We ran PBEsol on HSE06 geometries on an O interstitial (O$_{\mathrm{i}}$) in 4H-SiC (4H polytype, charge +1, spin 1/2, about Cs symmetry, nucleus: C with 1 O at 1.39 Å and 2 Si at 1.81 Å, with the most spin) and found that its isotropic ¹³C hyperfine coupling constant is 52.7 MHz, its b(¹³C) (where A∥ = a + 2b) is 62.0 MHz and its Voronoi spin population of the atom is 0.624 electrons.